crystal, symmetry, measured, functional, result
orthorhombic PdSe2, Pbca, -, r2SCAN+rVV10, Bader volume averaged over Pd sites 18.8 Å^3; Bader volume averaged over Se sites 23.4 Å^3
Na6ZnCl8, Fm-3m, -, DFT-r2SCAN, electron band mass 0.53 m₀
RbGe2Cl5, Cmcm, -, DFT-HSE06, theoretical lowest direct bandgap 2.87 eV; theoretical Eg (with SOC) 2.84 eV
SrS2, C2/c, -, r2SCAN+rVV10, volume 25.2 Å^3/atom
CaFe2O4-type BaDy2S4, -, "density = 5.48 g/cm³ (CaFe2O4 type, X-ray density)", r2SCAN+rVV10, shear modulus μ 36.0 GPa; Young modulus 91.6 GPa; ν 0.27; mass density 5.52 g cm⁻³; bulk modulus of elasticity 66.2 GPa; A^U 0.11
C18H22Cl4N6O4Pt, P-1, -, r2SCAN+rVV10 shifted to the HSE06 gap, long-wavelength index of refraction 1.83; high-frequency dielectric constant 3.36; n at 589 nm 1.89; long-wavelength Δn 0.306; birefringence Δn at 589 nm 0.351; Abbe number 19
YV2Ga4, I4/mmm, -, DFT-r2SCAN, average vanadium spin moment with its induced spin polarisation included 1.64 Bohr magnetons
Y2Zn2Al, Immm, -, DFT-r2SCAN, heat of formation -0.43 eV per atom